Compound  Case  Theory  Remark  ¹¹⁵In nuclear quadrupole coupling constant (C_Q) [MHz]  EFG asymmetry parameter η
amorphous InGaZnO4 (a-InGaZnO4)  In atom (bonded to 5 O; 2.91 Å from the defect) at interstitial H (charge -1; as a hydroxyl; nearest metals Zn at 2.4 Å, Ga at 2.6 Å, In at 2.6 Å, In at 2.9 Å and Zn at 3.2 Å)  r2SCAN  such values missed their lab check, which had only other elements; a learned potential made the glass; it may ionize in a larger cell; metals trap two of the electrons, and in HSE06 such forms are almost never as stable as charge +1; includes a lasting rearrangement of the glass  259  0.44